First-principles data

The reaction Zr-O-H* + InMe3 → Zr-O-InMe2* + CH4 (next cycle's ligand exchange; following O-H* + ZrCl4 → O-ZrCl3* + HCl and then O-ZrCl3* + H2O → O-ZrCl2(OH)* + HCl and then O-ZrCl2(OH)* + H2O → O-ZrCl(OH)2* + HCl and then O-ZrCl(OH)2* + H2O → O-Zr(OH)3* + HCl; the grafted Zr is bonded to one O and one OH of the surface) on α-cristobalite SiO2(101) with a single-silanol surface concentration of 4.9 × 10¹⁴ cm⁻² (1.63 nm² cell) was studied in r²SCAN+rVV10, where its zero-point correction to the activation barrier (from the adsorbed state) equals -0.05 eV, its zero-point correction to the transition-state energy (relative to the separated reactants) equals 0.00 eV and its zero-point correction to the adsorption energy before reaction equals 0.04 eV.